Calculated properties

Within HISS, Sn on Hf's site next to a vacancy of O in monoclinic HfO2 (space group P21/c) (on the O site with 3 Hf neighbours at a mean 2.08 Å, net spin 1 μB at charge -1 and 0 μB at charge -2) is found to have a mass-weighted displacement ΔQ between charge states -1 and -2 of 2.16 amu^½ Å and a maximum ionic displacement between the -1 and -2 charge states of 0.15 Å.